Calculated properties

Formula	Symmetry	System	Method	Computed energy gap [eV]	experiment
tetragonal diruthenium trisilicide	P$\bar{4}$c2	-4.5% uniaxial strain along [001], other dimensions held	DFT (PBEsol)	0.21	unstrained Ru2Si3 (high-temperature, P-4c2): band gap 0.44 eV (thermal gap)